Computed values

According to MS1, a neutral As vacancy in Rb$_2$NaAsF$_6$ (Fm-3m, cubic) (40 atoms/cell) has a total spin magnetic moment of the cell of 1 Bohr magnetons and a largest local spin magnetic moment μ$_{spin}$ of 0.280 Bohr magnetons.

At the r2SCAN+D3(BJ)-ATM level, the (110) Ca$_2$Ge$_3$O$_8$ surface (C2/m, monoclinic) (10.3 Å slab) shows an electron affinity of 3.09 eV.

At the r2SCAN level, the (11-20) surface of strontium silver phosphide (SrAgP) (P6$_3$/mmc, hexagonal) (8.7 Å slab) shows a surface energy γ of 0.94 J/m^2.

At the vdW-DF3-opt2 level, the (11-20) surface of scandium indium sulfide (Sc$_2$InS) (R3m, rhombohedral) (7.0 Å slab) shows a theoretical energy band gap of 0.00 eV.

At the r2SCAN level, a (100) film of intermetallic CaCu$_9$Cd$_2$ (approx. thickness 8 Å, Hg instead of the outermost Cd) shows a work function of 4.49 eV.

According to LDA, the (100) ordered In$_{0.75}$Ga$_{0.25}$P surface (I-42m, tetragonal) (8.7 Å slab) (remark: doubtful: it includes the strain energy of another functional's geometry) has a surface energy γ of 1.12 J/m^2.

At the rVV10 level, a neutral native Sn interstitial in TiSnSe$_2$Te$_2$ (P2/m, monoclinic) (24 atoms/cell) (remark: doubtful: this method may have relaxed the cell to another structure than the given one) shows a density of states N(E) averaged over approximately E$_F$ ± 0.4 eV of 0.470 states/eV per atom.

According to TASK, Pt2Pd3Cu (P4/mmm) has a density of states N(E) averaged over approximately E$_F$ ± 0.2 eV of 1.396 states/eV per atom.

According to SevenNet-0 (machine-learned potential), Ta$_3$WMo$_4$Ru$_4$Pt$_4$ (Immm, orthorhombic) has a Hill shear modulus of 49.71 GPa, an isotropic Young's modulus in the Voigt–Reuss–Hill (VRH) scheme of 140.2 GPa, a highest phonon frequency at q = 0 for the cell used in the calculation of 178.8 cm^-1, a mixing enthalpy with respect to Pmmm WMoRuPt and Pmmm TaMoRuPt of 4.099 meV atom⁻¹, a Poisson's ratio from the Hill-averaged bulk and shear moduli of 0.410 and a polycrystalline P-wave velocity of 4.636 km/s.

According to r2SCAN, a S dopant on an O site (site 2 of 2) in MgSeO$_3$ (magnesium selenite) (Pnma, orthorhombic) (1 of 24 replaced) has a cell parameter a of 6.019 Å, a b of 7.716 Å, a unit-cell parameter c of 5.058 Å, a mean shortest interatomic distance from the doping site of 2.136 Å and a ΔV$_{atom}$/V$_{atom}$ of 3.888 %.

According to HSE06, a Bi dopant on a Se site (site 3 of 3) in BaSe$_3$ (barium triselenide) (Pc, monoclinic) (1 of 24 replaced) (remark: doubtful: it includes the strain energy of another functional's geometry) has a substitutional energy of 1.35 eV.

According to r2SCAN+rVV10, In$_6$Ga$_{12}$As$_{17}$Te (R3m, rhombohedral) has a theoretical largest eigenvalue gap in the neighborhood of the Fermi level of 0.377 eV and a theoretical E$_{LUMO}$ − E$_{HOMO}$ of 0.000 eV.